Computed values

Task: estimate the r2SCAN with a full core hole result for a random O atom in a-In–Ga–Zn–O with cation ratio In:Ga:Zn = 5:1:6 (no defects) (remark: such values missed their lab check; a learned potential made the glass).
Answer: O K-edge XAS centroid (528–548 eV, 1 eV broadening, calibrated to the measured ZnO peak), averaged over the 5 sites bonded to 3 In and 1 Zn 538.25 eV and O K-edge XAS centroid (528–548 eV, 1 eV broadening, calibrated to the measured ZnO peak), averaged over the 5 sites bonded to 1 In and 3 Zn 538.62 eV

Q: What does r2SCAN with half a core hole give for a hydroxyl's O at interstitial H (charge +1) in a-In–Ga–Zn–O with cation ratio In:Ga:Zn = 3:1:1 (remark: such values missed their lab check; a learned potential made the glass; some sites include a lasting rearrangement of the glass)?
A: The O K-edge absorption centroid (528–548 eV, 1 eV broadening, calibrated to the measured ZnO peak, maximum over 16 sites) is 540.20 eV, the 1σ scatter in the centre of gravity of the oxygen K-edge absorption among 16 sites is 0.24 eV, the average defect-induced shift in the oxygen K-edge absorption onset over 16 sites, each referenced to the same atom without the defect is 2.09 eV, the shift in the O K-edge onset energy relative to the same atom in the defect-free structure, lowest value among 16 sites is 1.08 eV, the defect-induced shift of the O K-edge XAS onset for the same atom (highest of 16 sites) is 2.67 eV and the standard deviation (1σ) of the O K-edge absorption onset shift over 16 sites is 0.39 eV.

Q: What does r2SCAN with a full core hole give for the O atom (of those within 4 Å) whose 1s level changes most at an O vacancy (charge 0) in a-In–Ga–Zn–O with cation ratio In:Ga:Zn = 4:1:1 (remark: such values missed their lab check; a learned potential made the glass; some sites may ionize in a larger cell; some sites aren't minima in HSE06; some sites include a lasting rearrangement of the glass)?
A: The O K-edge absorption centroid (528–548 eV, 1 eV broadening, calibrated to the measured ZnO peak, maximum over 12 sites) is 538.81 eV, the 1σ scatter in the centre of gravity of the oxygen K-edge absorption among 12 sites is 0.22 eV, the average defect-induced shift in the oxygen K-edge absorption onset over 12 sites, each referenced to the same atom without the defect is -0.24 eV, the shift in the O K-edge onset energy relative to the same atom in the defect-free structure, lowest value among 12 sites is -0.73 eV, the defect-induced shift of the O K-edge XAS onset for the same atom (highest of 12 sites) is 0.18 eV and the standard deviation (1σ) of the O K-edge absorption onset shift over 12 sites is 0.25 eV.

Task: estimate the r2SCAN with half a core hole result for the O atom (of those within 4 Å) whose 1s level changes most at an O vacancy (charge 0) in amorphous InGaZnO4 (remark: such values missed their lab check; a learned potential made the glass; some sites may ionize in a larger cell; some sites include a lasting rearrangement of the glass).
Answer: O K-edge XAS centroid (528–548 eV, 1 eV broadening, calibrated to the measured ZnO peak), averaged over the 3 sites bonded to 2 Ga and 1 Zn 539.16 eV, O K-edge XAS centroid (528–548 eV, 1 eV broadening, calibrated to the measured ZnO peak), averaged over the 6 sites bonded to 1 Ga and 2 Zn 538.88 eV, O K-edge XAS centroid (528–548 eV, 1 eV broadening, calibrated to the measured ZnO peak), averaged over the 6 sites bonded to 2 In and 1 Ga 538.70 eV, O K-edge XAS centroid (528–548 eV, 1 eV broadening, calibrated to the measured ZnO peak, averaged over the 8 O sites bonded to 2 In, 1 Ga and 1 Zn) 538.66 eV, O K-edge XAS centroid (528–548 eV, 1 eV broadening, calibrated to the measured ZnO peak), averaged over the 3 sites bonded to 2 In and 2 Zn 538.75 eV and O K-edge XAS centroid (528–548 eV, 1 eV broadening, calibrated to the measured ZnO peak), averaged over the 3 sites bonded to 3 In and 1 Ga 538.49 eV

Task: estimate the LAK with a full core hole on r2SCAN geometries result for a random O atom in amorphous In-Ga-Zn oxide (In:Ga:Zn = 5:1:3) (defect-free) (remark: such values missed their lab check; a learned potential made the glass).
Answer: O K-edge XAS centroid (528–548 eV, 1 eV broadening, calibrated to the measured ZnO peak, averaged over the 4 O sites bonded to 3 In) 538.27 eV and O K-edge XAS centroid (528–548 eV, 1 eV broadening, calibrated to the measured ZnO peak), averaged over the 5 sites bonded to 3 In and 1 Zn 538.24 eV

Q: What does r2SCAN with half a core hole give for the O atom (of those within 4 Å) whose 1s level changes most at an O vacancy (charge 0) in amorphous In-Ga-Zn oxide (In:Ga:Zn = 4:2:3) (remark: such values missed their lab check; a learned potential made the glass; some sites may ionize in a larger cell; some sites include a lasting rearrangement of the glass)?
A: The O K-edge absorption centroid (528–548 eV, 1 eV broadening, calibrated to the measured ZnO peak, maximum over 15 sites) is 539.03 eV, the 1σ scatter in the centre of gravity of the oxygen K-edge absorption among 15 sites is 0.31 eV, the average defect-induced shift in the oxygen K-edge absorption onset over 15 sites, each referenced to the same atom without the defect is -0.45 eV, the shift in the O K-edge onset energy relative to the same atom in the defect-free structure, lowest value among 15 sites is -1.08 eV, the defect-induced shift of the O K-edge XAS onset for the same atom (highest of 15 sites) is 0.04 eV and the standard deviation (1σ) of the O K-edge absorption onset shift over 15 sites is 0.30 eV.

Task: estimate the r2SCAN with half a core hole result for a random O atom in amorphous In-Ga-Zn oxide (In:Ga:Zn = 3:1:2) (defect-free) (remark: such values missed their lab check; a learned potential made the glass).
Answer: center of gravity of the O K-edge absorption from 528 to 548 eV (mean of 32 sites, 1 eV broadening, energy scale calibrated to the measured ZnO peak) 538.65 eV, lowest of 32 site-resolved oxygen K-edge absorption centroids (taken from 528 to 548 eV, spectra broadened by 1 eV and calibrated to the experimental ZnO peak) 538.26 eV, O K-edge absorption centroid (528–548 eV, 1 eV broadening, calibrated to the measured ZnO peak, maximum over 32 sites) 539.39 eV, 1σ scatter in the centre of gravity of the oxygen K-edge absorption among 32 sites 0.27 eV, O K-edge XAS centroid (528–548 eV, 1 eV broadening, calibrated to the measured ZnO peak, averaged over the 4 O sites bonded to 3 In) 538.53 eV and O K-edge XAS centroid (528–548 eV, 1 eV broadening, calibrated to the measured ZnO peak), averaged over the 8 sites bonded to 3 In and 1 Zn 538.50 eV

Task: estimate the LAK with a full core hole on r2SCAN geometries result for a random O atom in a-In–Ga–Zn–O with cation ratio In:Ga:Zn = 2:2:1 (no defects) (remark: such values missed their lab check; a learned potential made the glass).
Answer: O K-edge XAS centroid (528–548 eV, 1 eV broadening, calibrated to the measured ZnO peak), averaged over the 7 sites bonded to 2 In and 1 Ga 538.26 eV, O K-edge XAS centroid (528–548 eV, 1 eV broadening, calibrated to the measured ZnO peak), averaged over the 3 sites bonded to 3 In and 1 Zn 538.49 eV, O K-edge XAS centroid (528–548 eV, 1 eV broadening, calibrated to the measured ZnO peak), averaged over the 4 sites bonded to 1 In and 2 Ga 538.46 eV and O K-edge XAS centroid (528–548 eV, 1 eV broadening, calibrated to the measured ZnO peak, averaged over the 6 O sites bonded to 1 In, 1 Ga and 1 Zn) 538.41 eV

Q: What does r2SCAN with a full core hole give for a random O atom in amorphous In2O3 (defect-free) (remark: such values missed their lab check; a learned potential made the glass)?
A: The center of gravity of the O K-edge absorption from 528 to 548 eV (mean of 32 sites, 1 eV broadening, energy scale calibrated to the measured ZnO peak) is 538.22 eV, the lowest of 32 site-resolved oxygen K-edge absorption centroids (taken from 528 to 548 eV, spectra broadened by 1 eV and calibrated to the experimental ZnO peak) is 537.64 eV, the O K-edge absorption centroid (528–548 eV, 1 eV broadening, calibrated to the measured ZnO peak, maximum over 32 sites) is 538.56 eV, the 1σ scatter in the centre of gravity of the oxygen K-edge absorption among 32 sites is 0.23 eV, the O K-edge XAS centroid (528–548 eV, 1 eV broadening, calibrated to the measured ZnO peak, averaged over the 13 O sites bonded to 3 In) is 538.26 eV and the O K-edge XAS centroid (528–548 eV, 1 eV broadening, calibrated to the measured ZnO peak, averaged over the 19 O sites bonded to 4 In) is 538.19 eV.

Q: What does r2SCAN with a full core hole give for a random O atom in a-In–Ga–Zn–O with cation ratio In:Ga:Zn = 1:2:1 (no defects) (remark: such values missed their lab check; a learned potential made the glass)?
A: The O K-edge XAS centroid (528–548 eV, 1 eV broadening, calibrated to the measured ZnO peak, averaged over the 3 O sites bonded to 1 In, 2 Ga and 1 Zn) is 538.84 eV and the O K-edge XAS centroid (528–548 eV, 1 eV broadening, calibrated to the measured ZnO peak, averaged over the 3 O sites bonded to 1 In, 1 Ga and 1 Zn) is 538.67 eV.